Sc₃Se₂S₂ (space group C2/m); r2SCAN; average distance from the Sc site to the atoms in its nearest-neighbour shell: 2.813 Å
SbSc₃Se₆ (space group P2₁/m); r2SCAN+D3(BJ); average distance from the Sc site to the atoms in its nearest-neighbour shell: 2.699 Å